Co3Ni3Ge2Si4 (Pm), at 4 GPa
functional: BEEF-vdW
remark: doubtful: the average over energy may be far from the value at the Fermi level itself, and can even change the other way
density of states within about 0.4 eV of the Fermi level: 0.548 states/eV per atom

CdGeO6Te (P-31m), -1% isotropic strain within the (0001) plane
functional: rev-vdW-DF2
density of states within about 0.4 eV of the Fermi level: 0.583 states/eV per atom
energy relative to the unstrained cell: 2.680 meV/atom
mean in-plane stress, positive in tension: -3.108 GPa

Ag8SbP2 (C2/m), on the lattice of Pd8SbP2
functional: HSE06 hybrid DFT
density of states within about 0.4 eV of the Fermi level: 0.172 states/eV per atom

CuFe2Ni2Ru (C2), parallel magnetic moments
functional: HSEsol
remark: doubtful: the run may have ended in a false, metastable or unconverged electronic or spin state
density of states within about 0.4 eV of the Fermi level: 0.459 states/eV per atom
spin polarisation near the Fermi level: -21.64 %
largest spin moment on one atom: 3.369 μB

TiMo2Co (Imm2), spins up-up-down-down
functional: DFT-LDA
density of states within about 0.4 eV of the Fermi level: 1.081 states/eV per atom
largest spin moment on one atom: 0.860 μB
energy relative to the parallel start: -2.947 meV per Co atom

BiTeY2 (Fd-3m)
functional: r2SCAN meta-GGA
density of states within about 0.4 eV of the Fermi level: 0.412 states/eV per atom

GeTa (Cmmm)
functional: MS2
density of states within about 0.4 eV of the Fermi level: 0.805 states/eV per atom

CuPt (Pmma)
functional: MVS
density of states within about 0.4 eV of the Fermi level: 0.697 states/eV per atom

ordered Ta0.5Nb0.5Fe2 (P-3m1)
functional: GAM
density of states within about 0.4 eV of the Fermi level: 0.981 states/eV per atom
spin polarisation near the Fermi level: 19.90 %
largest spin moment on one atom: 2.551 μB

Co8Ta3W (R3m), ferromagnetically ordered
functional: SCAN+rVV10
density of states within about 0.4 eV of the Fermi level: 1.049 states/eV per atom
spin polarisation near the Fermi level: -8.79 %
largest spin moment on one atom: 1.493 μB

EuRu4Sb12 (Im-3)
functional: r2SCAN+rVV10
density of states within about 0.4 eV of the Fermi level: 0.755 states/eV per atom
spin polarisation near the Fermi level: 32.27 %
largest spin moment on one atom: 6.499 μB

S5Se3Ta2Ti2 (P3m1), at 3 gigapascals
functional: SG4
density of states within about 0.4 eV of the Fermi level: 0.392 states/eV per atom

MnPb4 (Fmmm), using the MnSn4 cell parameters
functional: PBEsol+SOC
density of states within about 0.4 eV of the Fermi level: 0.589 states/eV per atom
largest spin moment on one atom: 2.728 μB
largest orbital moment on one atom, in size: 0.187 μB

C2In12NP3 (P1), +1.2% isotropic strain within the (001) plane
functional: HSE03
density of states within about 0.4 eV of the Fermi level: 0.232 states/eV per atom

AgCuF8Ti (P3m1), at 4 gigapascals
functional: r2SCAN meta-GGA
remark: doubtful
density of states within about 0.4 eV of the Fermi level: 0.129 states/eV per atom
largest spin moment on one atom: 0.827 μB

BCoNi (Aem2), -1.5% isotropic strain within the (100) plane
functional: DFT (PBEsol)
density of states within about 0.4 eV of the Fermi level: 0.960 states/eV per atom
spin polarisation near the Fermi level: -25.64 %
largest spin moment on one atom: 0.563 μB
energy relative to the unstrained cell: 5.853 meV/atom
mean in-plane stress, positive in tension: -7.778 GPa

AgAu2Ba4CuO8 (I4/mmm)
functional: DFT (PBEsol)
density of states within about 0.4 eV of the Fermi level: 0.672 states/eV per atom

Al4CoNiRu2 (P4/mmm), P4/mmm configuration, 100% heteroatomic pairs
functional: r2SCAN meta-GGA
density of states within about 0.4 eV of the Fermi level: 0.265 states/eV per atom

CoNi3Si8 (Cmmm), +0.75% isotropic strain within the (010) plane
functional: vdW-DF
density of states within about 0.4 eV of the Fermi level: 0.255 states/eV per atom
energy relative to the unstrained cell: 0.723 meV/atom
mean in-plane stress, positive in tension: 1.045 GPa

Mn4TiV3 (Pmmm)
functional: MS-B86bl
density of states within about 0.4 eV of the Fermi level: 0.486 states/eV per atom
spin polarisation near the Fermi level: -23.58 %
largest spin moment on one atom: 0.386 μB

AgCuGa4Ni6 (I4/mmm)
functional: DFT (PBEsol)
density of states within about 0.4 eV of the Fermi level: 0.506 states/eV per atom
shear modulus (Hill average): 41.87 GPa
Young's modulus (Hill average): 116.3 GPa
elastic constant C11: 274.5 GPa
elastic constant C12: 78.74 GPa
elastic constant C13: 170.1 GPa

Au2Cr (Pnma)
functional: DFT (PBEsol)
remark: not the ground state
density of states within about 0.4 eV of the Fermi level: 0.848 states/eV per atom
spin polarisation near the Fermi level: 46.29 %
shear modulus (Hill average): 41.78 GPa
Young's modulus (Hill average): 114.1 GPa
largest spin moment on one atom: 3.535 μB
Poisson's ratio (Hill average): 0.365

HfWN2 (P-6), -0.8% biaxial strain in the (10-10) plane
functional: HSE06 hybrid DFT
density of states within about 0.4 eV of the Fermi level: 0.102 states/eV per atom

Ag3AuTi3 (Cmmm), -1.6% isotropic strain within the (010) plane
functional: DFT (PBEsol)
density of states within about 0.4 eV of the Fermi level: 0.618 states/eV per atom
spin polarisation near the Fermi level: 8.28 %
largest spin moment on one atom: 0.510 μB
energy relative to the unstrained cell: 4.625 meV/atom
mean in-plane stress, positive in tension: -2.674 GPa